Computed values

Li₂MnSiO₄ (space group Pmn2₁, orthorhombic), at 300 K by r2SCAN+U => median mean free path of heat-carrying phonons 66 nm, median velocity of the phonons responsible for heat conduction 3.3 km/s, median relaxation time τ of the heat carriers 17 ps
orthorhombic Dy₂TiO₅, at 600 K by r²SCAN => median mean free path of heat-carrying phonons 32 nm, median velocity of the phonons responsible for heat conduction 2.9 km/s, median relaxation time τ of the heat carriers 9.7 ps
chalcopyrite-type CuPN₂, at 600 K by r²SCAN => median mean free path of heat-carrying phonons 100 nm, median velocity of the phonons responsible for heat conduction 4.1 km/s, median relaxation time τ of the heat carriers 23 ps
AlTeS₃ (space group P2₁/c, monoclinic), at 300 K by r2SCAN+rVV10 => median mean free path of heat-carrying phonons 7.6 nm, median velocity of the phonons responsible for heat conduction 1.7 km/s, median relaxation time τ of the heat carriers 5.5 ps
InRuO₄ (space group P2₁/c, monoclinic), at 300 K by r²SCAN => median mean free path of heat-carrying phonons 58 nm, median velocity of the phonons responsible for heat conduction 3.3 km/s, median relaxation time τ of the heat carriers 15 ps
Mg₆NiMnO₈ (space group P4/mmm, tetragonal), at 300 K by r2SCAN+U => median mean free path of heat-carrying phonons 150 nm, median velocity of the phonons responsible for heat conduction 5.2 km/s, median relaxation time τ of the heat carriers 34 ps
ScZrMoO6 (space group P42nm), at 300 K by r2SCAN+U => median mean free path of heat-carrying phonons 12 nm, median velocity of the phonons responsible for heat conduction 3.7 km/s, median relaxation time τ of the heat carriers 3.1 ps
CrSbSe₃ (space group P2₁/m, monoclinic), at 300 K by r2SCAN+rVV10 => median mean free path of heat-carrying phonons 64 nm, median velocity of the phonons responsible for heat conduction 2.0 km/s, median relaxation time τ of the heat carriers 27 ps
CdS (space group P63mc), at 300 K by r2SCAN+rVV10 => median mean free path of heat-carrying phonons 100 nm, median velocity of the phonons responsible for heat conduction 1.7 km/s, median relaxation time τ of the heat carriers 57 ps
BaPdMoO₆ (space group P312, trigonal), at 600 K by r²SCAN => median mean free path of heat-carrying phonons 4.6 nm, median velocity of the phonons responsible for heat conduction 2.5 km/s, median relaxation time τ of the heat carriers 1.9 ps
IrSi₃As₂ (space group P1, triclinic), at 600 K by r²SCAN => median mean free path of heat-carrying phonons 68 nm, median velocity of the phonons responsible for heat conduction 3.0 km/s, median relaxation time τ of the heat carriers 20 ps
CaMg3O4 (space group Cmmm), at 300 K by r²SCAN => median mean free path of heat-carrying phonons 29 nm, median velocity of the phonons responsible for heat conduction 5.2 km/s, median relaxation time τ of the heat carriers 4.7 ps
KYGeS₄ (space group P2₁, monoclinic), at 600 K by r2SCAN+rVV10 => median mean free path of heat-carrying phonons 7.4 nm, median velocity of the phonons responsible for heat conduction 2.3 km/s, median relaxation time τ of the heat carriers 2.8 ps
CuAlSeS (space group Cc, monoclinic), at 600 K by r²SCAN => median mean free path of heat-carrying phonons 71 nm, median velocity of the phonons responsible for heat conduction 2.6 km/s, median relaxation time τ of the heat carriers 24 ps
chalcopyrite CdGeAs2 (space group I-42d), at 600 K by r2SCAN+rVV10 => median mean free path of heat-carrying phonons 87 nm, median velocity of the phonons responsible for heat conduction 2.2 km/s, median relaxation time τ of the heat carriers 35 ps
GaS (space group P-6m2), at 600 K by r2SCAN+rVV10 => median mean free path of heat-carrying phonons 62 nm, median velocity of the phonons responsible for heat conduction 2.6 km/s, median relaxation time τ of the heat carriers 20 ps